Computed values

Q: What does GGA-PBEsol give for tetragonal Nb3Mo2Rh in P4/mmm (remark: without LO-TO splitting)?
A: The ω_max(Γ) is 256 cm-1.

Q: What does PET-OMat-S (machine-learned potential) give for hexagonal Ti4C2SbTe in P-6m2 (remark: without LO-TO splitting)?
A: The ω_max(Γ) is 555 cm-1.

Task: estimate the DFT-LDA result for rhombohedral Pb3Bi2Te6 in R-3m (remark: without LO-TO splitting).
Answer: ω_max(Γ) 138 cm-1

Task: estimate the GGA-PBEsol result for rhombohedral Lu2Al2GaN5 in R-3m (uniaxial strain ∥ [1-100]: -3.6%) (remark: without LO-TO splitting).
Answer: ω_max(Γ) 727 cm-1

Task: estimate the HSE result for tetragonal Nb2Pb in I4/mmm (remark: without LO-TO splitting).
Answer: ω_max(Γ) 212 cm-1

Q: What does Stillinger-Weber (force field) give for tetragonal Zn6SeTe5 in P-4m2 (remark: without LO-TO splitting)?
A: The ω_max(Γ) is 304 cm-1.

Task: estimate the MACE-MPA-0 (machine-learned potential) result for CaMgPH in R-3m (+2% biaxial strain in the (11-20) plane, other dimensions held) (remark: without LO-TO splitting).
Answer: ω_max(Γ) 1068 cm-1

Task: estimate the r²SCAN+rVV10 result for trigonal ZrHfGeS6 in P3m1 (keeping the ZrTiGeS6 lattice) (remark: without LO-TO splitting).
Answer: ω_max(Γ) 393 cm-1